DFT results

- InGaZnO₄ (amorphous, quench rate = 3 K/ps), In atom (with a share of the trapped electrons; neighbours O at 2.06, 2.21, 2.41 and 2.42 Å; nearest metal In at 2.85 Å; 2.13 Å from the defect) at an O vacancy with one H 2.1 Å away (charge -1; as H on metal; the missing O was bonded to 2 In, 1 Ga and 1 Zn; the metals nearest to the vacant site are In at 1.3 Å, In at 2.1 Å, Ga at 2.3 Å, Zn at 2.7 Å and Ga at 3.4 Å): DFT-r2SCAN (remark: not checked against measurements; a learned potential made the glass; metals trap two of the electrons, and in HSE06 such forms are almost never as stable as charge +1; without the cell's charged background, about 0.2 eV higher per unit of positive charge; with the core hole its sign may differ) initial-state contribution to the In 1s binding energy shift from the average over In atoms in the defect-free film 0.31 eV, In 1s BE shift (initial state only, same atom, defective minus pristine) 0.36 eV